Relaxed structures from a DFT study of the gas-phase protolysis NiCl2 + (CH3)3CNH2 → Ni((CH3)3CNH)Cl + HCl

They can include metastable forms and fragments. Learned potentials proposed many of the starting structures.

A free molecule (4 C, 1 Cl, 10 H, 1 N and 1 Ni atoms, triplet), relaxed in ωB97X-D3(BJ):
17
pbc="F F F"
Ni -2.251 0.709 -1.022
C 0.945 -1.36 -0.417
H 0.191 -2.104 -0.713
H 1.638 -1.219 -1.262
H 1.522 -1.763 0.431
C 0.272 -0.032 -0.041
C -0.725 -0.248 1.104
H -1.493 -0.989 0.818
H -1.224 0.701 1.372
H -0.23 -0.623 2.012
C 1.329 1.006 0.363
H 1.916 0.656 1.227
H 2.028 1.192 -0.469
H 0.85 1.961 0.628
N -0.501 0.469 -1.18
H 0.079 0.638 -1.993
Cl -4.345 1.005 -0.858

A free molecule (4 C, 1 Cl, 10 H, 1 N and 1 Ni atoms, singlet), relaxed in ωB97X-D3(BJ):
17
pbc="F F F"
Ni -0.609 -1.569 -1.978
C 0.29 -0.46 1.614
H 1.32 -0.784 1.834
H -0.379 -1.323 1.751
H 0.015 0.316 2.346
C 0.185 0.083 0.182
C 1.134 1.275 -0.009
H 0.878 2.092 0.684
H 1.072 1.658 -1.039
H 2.177 0.979 0.187
C -1.258 0.492 -0.13
H -1.605 1.29 0.543
H -1.942 -0.365 -0.009
H -1.342 0.87 -1.164
N 0.545 -0.976 -0.763
H 1.497 -1.298 -0.619
Cl -1.978 -2.282 -3.431

The reactants' complex (4 C, 2 Cl, 11 H, 1 N and 1 Ni atoms, triplet), relaxed in ωB97X-D3(BJ):
19
pbc="F F F"
Ni -1.718 0.866 -1.739
Cl -1.844 2.977 -1.362
Cl -2.253 -0.918 -2.79
C 0.485 -1.507 -0.368
H 0.222 -1.474 -1.435
H -0.137 -2.282 0.109
H 1.538 -1.81 -0.271
C 0.272 -0.147 0.298
C 1.134 0.928 -0.368
H 0.902 1.929 0.026
H 2.201 0.721 -0.191
H 0.974 0.947 -1.458
C 0.573 -0.226 1.798
H 0.426 0.752 2.284
H 1.617 -0.533 1.966
H -0.08 -0.963 2.293
N -1.163 0.239 0.109
H -1.764 -0.532 0.39
H -1.385 1.032 0.708
